DFT results

At the r2SCAN level, an O atom (bonded to 1 In and 2 Ga; 3.36 Å from the defect) at interstitial H (charge +1; as a hydroxyl; nearest metals Ga at 2.4 Å, In at 2.7 Å, Ga at 3.3 Å, Zn at 3.5 Å and Ga at 3.7 Å) in amorphous InGaZnO4 of low density (4.75 g/cm³) (remark: such values missed their lab check; a learned potential made the glass) shows a C_Q(¹⁷O) of 5.85 MHz and an asymmetry parameter of the nuclear quadrupole interaction of 0.29.